Simulation summary

Crystal & Space group & Theory & Result \\
\hline
CsVSe3 & C2221 & r²SCAN+rVV10 & ε$_2$^inter(3 eV) 6.2; ε$_2$^inter(5 eV) 4.2 \\
TiNi$_2$P$_2$ & P$\bar{3}$m1 & r2SCAN & ε$_2$^inter(3 eV) 14; ε$_2$^inter(5 eV) 7.1 \\
Rh$_3$Te$_4$ & C2/m & r2SCAN & ε$_2$^inter(3 eV) 12; ε$_2$^inter(5 eV) 7.2 \\
ScZnGe & P6$_3$/mmc & r2SCAN & ε$_2$^inter(3 eV) 15; ε$_2$^inter(5 eV) 11 \\
La$_3$GeN & P4/mbm & r²SCAN+rVV10 & ε$_2$^inter(3 eV) 13; ε$_2$^inter(5 eV) 7.0 \\
Hf4S & P2/c & r2SCAN & ε$_2$^inter(0.5 eV) 26; ε$_2$^inter(0.75 eV) 28; ε$_2$^inter(1 eV) 25; ε$_2$^inter(1.25 eV) 25; ε$_2$^inter(1.5 eV) 27; ε$_2$^inter(2 eV) 23 \\
InRh5S8 & F-43m & r2SCAN & ε$_2$^inter(3 eV) 10; ε$_2$^inter(5 eV) 7.3 \\
LaNiPd$_2$Ga$_4$ & R$\bar{3}$m & r2SCAN & ε$_2$^inter(0.5 eV) 71; ε$_2$^inter(0.75 eV) 47; ε$_2$^inter(1 eV) 25; ε$_2$^inter(1.25 eV) 17; ε$_2$^inter(1.5 eV) 15; ε$_2$^inter(2 eV) 15 \\